Computed values

According to GGA-PBE, Zn₆Cd₂SeS₅Te₂ (Cmm2) has an E_mix (ref. CdZn₃Se₃Te and CdZn₃S₃Te, both Pmm2) of 3.131 meV/atom.